With transition-state theory on optB88-vdW//r²SCAN+rVV10, we obtain for bis(cyclopentadienyl)ruthenium adsorbed on W(110) surface covered by half a monolayer of oxygen on triply coordinated sites in a (2×1) pattern (1.13 nm² surface unit cell, gas-phase pressure of 10 Pa) (remark: not checked against measurements) a base-10 logarithm of the equilibrium fractional coverage of the intact adsorbate at 250 °C, without reactions of -5.6.